Relaxed structures from a DFT study of Ru(CO)5 adsorbed on Ru(0001)

They can include metastable forms and reference structures, such as a clean host or a free molecule. Learned potentials proposed many of the starting structures, and made any amorphous part.

A slab (C5O5Ru101), relaxed in rev-vdW-DF2 with the first 50 atoms held:
111
Lattice="13.5531 0 0 -6.7765 11.7373 0 0 0 25" pbc="T T F"
Ru 0 1.565 6
Ru 2.711 1.565 6
Ru 5.421 1.565 6
Ru 8.132 1.565 6
Ru 10.842 1.565 6
Ru -1.355 3.912 6
Ru 1.355 3.912 6
Ru 4.066 3.912 6
Ru 6.777 3.912 6
Ru 9.487 3.912 6
Ru -2.711 6.26 6
Ru 0 6.26 6
Ru 2.711 6.26 6
Ru 5.421 6.26 6
Ru 8.132 6.26 6
Ru -4.066 8.607 6
Ru -1.355 8.607 6
Ru 1.355 8.607 6
Ru 4.066 8.607 6
Ru 6.776 8.607 6
Ru -5.421 10.955 6
Ru -2.711 10.955 6
Ru 0 10.955 6
Ru 2.711 10.955 6
Ru 5.421 10.955 6
Ru 1.355 0.782 8.138
Ru 4.066 0.782 8.138
Ru 6.777 0.782 8.138
Ru 9.487 0.782 8.138
Ru 12.198 0.782 8.138
Ru 0 3.13 8.138
Ru 2.711 3.13 8.138
Ru 5.421 3.13 8.138
Ru 8.132 3.13 8.138
Ru 10.843 3.13 8.138
Ru -1.355 5.477 8.138
Ru 1.355 5.477 8.138
Ru 4.066 5.477 8.138
Ru 6.777 5.477 8.138
Ru 9.487 5.477 8.138
Ru -2.711 7.825 8.138
Ru 0 7.825 8.138
Ru 2.711 7.825 8.138
Ru 5.421 7.825 8.138
Ru 8.132 7.825 8.138
Ru -4.066 10.172 8.138
Ru -1.355 10.172 8.138
Ru 1.355 10.172 8.138
Ru 4.066 10.172 8.138
Ru 6.777 10.172 8.138
Ru 10.851 1.569 10.242
Ru 1.357 8.598 10.242
Ru 2.72 10.95 10.24
Ru 0.006 1.56 10.272
Ru 2.716 1.567 10.28
Ru 5.42 1.566 10.281
Ru 8.131 1.572 10.265
Ru -1.349 3.919 10.272
Ru 1.356 3.912 10.269
Ru 4.067 3.907 10.28
Ru 6.776 3.922 10.283
Ru 9.479 3.923 10.273
Ru -2.716 6.263 10.282
Ru -0.002 6.252 10.272
Ru 2.718 6.257 10.272
Ru 5.416 6.265 10.281
Ru 8.13 6.263 10.267
Ru -4.069 8.607 10.267
Ru -1.368 8.609 10.273
Ru 4.066 8.618 10.283
Ru 6.762 8.616 10.277
Ru 5.412 10.949 10.282
Ru -5.428 10.957 10.281
Ru -2.719 10.951 10.283
Ru -0.006 10.952 10.266
Ru 1.384 0.803 12.339
Ru 4.048 0.794 12.333
Ru 6.773 0.785 12.338
Ru 9.515 0.843 12.348
Ru 0.002 3.123 12.332
Ru 2.709 3.131 12.342
Ru 5.402 3.14 12.332
Ru 10.885 3.149 12.314
Ru 4.063 5.442 12.339
Ru -1.353 5.476 12.336
Ru 1.362 5.479 12.332
Ru 6.773 5.508 12.335
Ru 9.489 5.498 12.336
Ru -2.727 7.813 12.336
Ru 0.004 7.778 12.315
Ru 8.123 7.83 12.335
Ru 1.317 10.119 12.348
Ru -4.094 10.161 12.335
Ru 12.208 0.839 12.391
Ru 8.12 3.15 12.38
Ru 2.667 7.788 12.391
Ru 5.455 7.781 12.409
Ru -1.379 10.172 12.38
Ru 6.832 10.165 12.409
Ru 4.012 10.203 12.556
C 4.018 8.535 13.819
C 5.46 11.033 13.819
C 8.734 1.417 14.172
C 0.43 10.509 14.172
O 8.308 2.524 14.513
O -0.743 10.325 14.513
Ru 2.127 11.292 14.634
O 4.009 8.378 15.005
O 5.592 11.119 15.005
C 1.866 11.442 16.523
O 1.653 11.566 17.649

A slab (C5O5Ru101), relaxed in rev-vdW-DF2 with the first 50 atoms held:
111
Lattice="13.5531 0 0 -6.7765 11.7373 0 0 0 25" pbc="T T F"
Ru 0 1.565 6
Ru 2.711 1.565 6
Ru 5.421 1.565 6
Ru 8.132 1.565 6
Ru 10.842 1.565 6
Ru -1.355 3.912 6
Ru 1.355 3.912 6
Ru 4.066 3.912 6
Ru 6.777 3.912 6
Ru 9.487 3.912 6
Ru -2.711 6.26 6
Ru 0 6.26 6
Ru 2.711 6.26 6
Ru 5.421 6.26 6
Ru 8.132 6.26 6
Ru -4.066 8.607 6
Ru -1.355 8.607 6
Ru 1.355 8.607 6
Ru 4.066 8.607 6
Ru 6.776 8.607 6
Ru -5.421 10.955 6
Ru -2.711 10.955 6
Ru 0 10.955 6
Ru 2.711 10.955 6
Ru 5.421 10.955 6
Ru 1.355 0.782 8.138
Ru 4.066 0.782 8.138
Ru 6.777 0.782 8.138
Ru 9.487 0.782 8.138
Ru 12.198 0.782 8.138
Ru 0 3.13 8.138
Ru 2.711 3.13 8.138
Ru 5.421 3.13 8.138
Ru 8.132 3.13 8.138
Ru 10.843 3.13 8.138
Ru -1.355 5.477 8.138
Ru 1.355 5.477 8.138
Ru 4.066 5.477 8.138
Ru 6.777 5.477 8.138
Ru 9.487 5.477 8.138
Ru -2.711 7.825 8.138
Ru 0 7.825 8.138
Ru 2.711 7.825 8.138
Ru 5.421 7.825 8.138
Ru 8.132 7.825 8.138
Ru -4.066 10.172 8.138
Ru -1.355 10.172 8.138
Ru 1.355 10.172 8.138
Ru 4.066 10.172 8.138
Ru 6.777 10.172 8.138
Ru 9.481 3.921 10.244
Ru -0.003 1.567 10.277
Ru 2.722 1.574 10.273
Ru 5.42 1.565 10.28
Ru 8.133 1.56 10.28
Ru 10.845 1.559 10.285
Ru -1.355 3.907 10.277
Ru 1.358 3.912 10.275
Ru 4.065 3.916 10.28
Ru 6.775 3.917 10.275
Ru -2.714 6.259 10.27
Ru 0 6.265 10.272
Ru 2.709 6.253 10.274
Ru 5.425 6.256 10.279
Ru 8.132 6.261 10.282
Ru -4.069 8.61 10.28
Ru -1.351 8.609 10.27
Ru 1.356 8.609 10.268
Ru 4.063 8.597 10.262
Ru 6.786 8.6 10.264
Ru -5.42 10.954 10.267
Ru -2.714 10.954 10.271
Ru 0 10.957 10.266
Ru 2.691 10.963 10.252
Ru 5.425 10.969 10.253
Ru 4.093 0.777 12.332
Ru 6.753 0.802 12.34
Ru 2.73 3.149 12.334
Ru 5.433 3.13 12.338
Ru 8.14 3.126 12.334
Ru -1.348 5.501 12.334
Ru 1.354 5.485 12.338
Ru 4.063 5.481 12.342
Ru 6.775 5.475 12.342
Ru 9.493 5.478 12.333
Ru -2.704 7.825 12.336
Ru 0.003 7.832 12.338
Ru 2.712 7.788 12.33
Ru 5.419 7.832 12.339
Ru 8.145 7.818 12.338
Ru 4.075 10.129 12.338
Ru -4.031 10.153 12.333
Ru -1.349 10.172 12.336
Ru 1.414 0.785 12.36
Ru 9.461 0.817 12.414
Ru 10.839 3.142 12.387
Ru 0.011 3.189 12.36
Ru 6.751 10.148 12.394
Ru 1.324 10.15 12.421
Ru 12.234 0.806 12.551
C 2.701 10.877 13.724
C 11.963 2.269 13.937
C 6.815 11.599 14.03
O 1.071 0.409 14.471
Ru 5.223 10.639 14.665
O 2.966 10.953 14.933
O 12.081 2.543 15.085
C 5.678 8.978 15.409
O 6.047 7.987 15.881
C 5.487 11.445 16.395
O 12.442 0.171 17.429

A slab (C5O5Ru101), relaxed in rev-vdW-DF2 with the first 50 atoms held:
111
Lattice="13.5531 0 0 -6.7765 11.7373 0 0 0 25" pbc="T T F"
Ru 0 1.565 6
Ru 2.711 1.565 6
Ru 5.421 1.565 6
Ru 8.132 1.565 6
Ru 10.842 1.565 6
Ru -1.355 3.912 6
Ru 1.355 3.912 6
Ru 4.066 3.912 6
Ru 6.777 3.912 6
Ru 9.487 3.912 6
Ru -2.711 6.26 6
Ru 0 6.26 6
Ru 2.711 6.26 6
Ru 5.421 6.26 6
Ru 8.132 6.26 6
Ru -4.066 8.607 6
Ru -1.355 8.607 6
Ru 1.355 8.607 6
Ru 4.066 8.607 6
Ru 6.776 8.607 6
Ru -5.421 10.955 6
Ru -2.711 10.955 6
Ru 0 10.955 6
Ru 2.711 10.955 6
Ru 5.421 10.955 6
Ru 1.355 0.782 8.138
Ru 4.066 0.782 8.138
Ru 6.777 0.782 8.138
Ru 9.487 0.782 8.138
Ru 12.198 0.782 8.138
Ru 0 3.13 8.138
Ru 2.711 3.13 8.138
Ru 5.421 3.13 8.138
Ru 8.132 3.13 8.138
Ru 10.843 3.13 8.138
Ru -1.355 5.477 8.138
Ru 1.355 5.477 8.138
Ru 4.066 5.477 8.138
Ru 6.777 5.477 8.138
Ru 9.487 5.477 8.138
Ru -2.711 7.825 8.138
Ru 0 7.825 8.138
Ru 2.711 7.825 8.138
Ru 5.421 7.825 8.138
Ru 8.132 7.825 8.138
Ru -4.066 10.172 8.138
Ru -1.355 10.172 8.138
Ru 1.355 10.172 8.138
Ru 4.066 10.172 8.138
Ru 6.777 10.172 8.138
Ru 5.414 1.565 10.238
Ru 0.003 1.567 10.277
Ru 2.72 1.559 10.278
Ru 8.15 1.566 10.254
Ru 10.842 1.568 10.268
Ru -1.351 3.916 10.28
Ru 1.353 3.919 10.282
Ru 4.062 3.918 10.288
Ru 6.762 3.91 10.284
Ru 9.494 3.907 10.271
Ru -2.713 6.261 10.268
Ru 0 6.255 10.28
Ru 2.711 6.264 10.283
Ru 5.415 6.263 10.274
Ru 8.129 6.265 10.285
Ru -4.068 8.607 10.274
Ru -1.347 8.607 10.274
Ru 1.351 8.614 10.274
Ru 4.065 8.614 10.274
Ru 6.773 8.61 10.276
Ru 0.009 10.936 10.255
Ru -5.425 10.958 10.279
Ru -2.715 10.958 10.254
Ru 2.706 10.954 10.274
Ru 5.415 10.954 10.272
Ru 1.326 0.759 12.334
Ru 12.193 0.778 12.337
Ru -0.023 3.133 12.33
Ru 10.878 3.147 12.341
Ru -1.368 5.486 12.338
Ru 1.352 5.497 12.336
Ru 4.044 5.521 12.34
Ru 6.804 5.505 12.343
Ru 9.497 5.474 12.333
Ru -2.704 7.827 12.334
Ru 0 7.788 12.343
Ru 2.712 7.84 12.342
Ru 5.41 7.835 12.339
Ru 8.137 7.845 12.336
Ru -4.073 10.163 12.331
Ru 4.05 10.183 12.342
Ru 6.761 10.177 12.34
Ru 4.072 0.788 12.438
Ru 6.786 0.789 12.371
Ru 9.54 0.783 12.426
Ru 2.664 3.132 12.38
Ru 5.434 3.19 12.442
Ru 8.164 3.2 12.38
Ru -1.426 10.139 12.384
Ru 1.358 10.14 12.442
C 8.197 1.615 13.732
C -0.083 10.909 13.74
C 3.739 1.784 14.176
C 5.771 3.585 14.412
O 2.771 2.455 14.542
Ru 5.644 1.557 14.651
O 7.945 1.737 14.937
O -0.369 11.086 14.931
O 5.991 4.521 15.11
C 5.182 1.774 16.52
O 4.848 1.936 17.606

A slab (C5O5Ru101), relaxed in rev-vdW-DF2 with the first 50 atoms held:
111
Lattice="13.5531 0 0 -6.7765 11.7373 0 0 0 25" pbc="T T F"
Ru 0 1.565 6
Ru 2.711 1.565 6
Ru 5.421 1.565 6
Ru 8.132 1.565 6
Ru 10.842 1.565 6
Ru -1.355 3.912 6
Ru 1.355 3.912 6
Ru 4.066 3.912 6
Ru 6.777 3.912 6
Ru 9.487 3.912 6
Ru -2.711 6.26 6
Ru 0 6.26 6
Ru 2.711 6.26 6
Ru 5.421 6.26 6
Ru 8.132 6.26 6
Ru -4.066 8.607 6
Ru -1.355 8.607 6
Ru 1.355 8.607 6
Ru 4.066 8.607 6
Ru 6.776 8.607 6
Ru -5.421 10.955 6
Ru -2.711 10.955 6
Ru 0 10.955 6
Ru 2.711 10.955 6
Ru 5.421 10.955 6
Ru 1.355 0.782 8.138
Ru 4.066 0.782 8.138
Ru 6.777 0.782 8.138
Ru 9.487 0.782 8.138
Ru 12.198 0.782 8.138
Ru 0 3.13 8.138
Ru 2.711 3.13 8.138
Ru 5.421 3.13 8.138
Ru 8.132 3.13 8.138
Ru 10.843 3.13 8.138
Ru -1.355 5.477 8.138
Ru 1.355 5.477 8.138
Ru 4.066 5.477 8.138
Ru 6.777 5.477 8.138
Ru 9.487 5.477 8.138
Ru -2.711 7.825 8.138
Ru 0 7.825 8.138
Ru 2.711 7.825 8.138
Ru 5.421 7.825 8.138
Ru 8.132 7.825 8.138
Ru -4.066 10.172 8.138
Ru -1.355 10.172 8.138
Ru 1.355 10.172 8.138
Ru 4.066 10.172 8.138
Ru 6.777 10.172 8.138
Ru 5.408 1.565 10.249
Ru 8.119 1.577 10.228
Ru 6.776 3.921 10.244
Ru 0.001 1.563 10.277
Ru 2.71 1.572 10.268
Ru 10.858 1.564 10.269
Ru -1.343 3.914 10.275
Ru 1.356 3.909 10.283
Ru 4.059 3.921 10.254
Ru 9.473 3.901 10.281
Ru -2.713 6.256 10.274
Ru -0.002 6.258 10.279
Ru 2.714 6.264 10.281
Ru 5.42 6.258 10.278
Ru 8.131 6.256 10.29
Ru -4.063 8.61 10.269
Ru -1.354 8.603 10.26
Ru 1.349 8.61 10.273
Ru 4.074 8.612 10.289
Ru 6.777 8.611 10.274
Ru -5.423 10.948 10.277
Ru -2.718 10.956 10.277
Ru -0.001 10.953 10.282
Ru 2.716 10.956 10.285
Ru 5.422 10.95 10.285
Ru 1.365 0.779 12.341
Ru 4.018 0.781 12.33
Ru 12.255 0.78 12.328
Ru 0.03 3.124 12.335
Ru 2.703 3.127 12.336
Ru -1.336 5.495 12.329
Ru 1.357 5.486 12.337
Ru 4.059 5.483 12.337
Ru 6.784 5.506 12.338
Ru 9.482 5.516 12.334
Ru -2.708 7.83 12.335
Ru 0.004 7.794 12.338
Ru 2.712 7.805 12.334
Ru 5.442 7.801 12.34
Ru 8.138 7.826 12.339
Ru -4.059 10.17 12.34
Ru 6.795 10.171 12.341
Ru 6.766 0.788 12.371
Ru 9.547 0.762 12.396
Ru 8.157 3.111 12.443
Ru 10.883 3.165 12.36
Ru -1.39 10.142 12.42
Ru 1.356 10.118 12.385
Ru 4.076 10.142 12.387
Ru 5.415 3.131 12.457
C -0.141 10.997 13.756
C 9.296 2.821 14.128
C 5.926 2.709 14.199
C 2.889 11.687 14.204
O 10.345 3.371 14.495
Ru 8.227 1.268 14.699
O 3.545 10.771 14.664
O 0.104 11.102 14.96
O 6.278 2.433 15.304
C 8.945 1.331 16.474
O 9.449 1.397 17.505
